Simulation summary

compound	space group	theory	atomic volume [Å^3/atom]
AgAlF<sub>6</sub>	R-3, #148	SevenNet-l3i5 (machine-learned potential)	13.0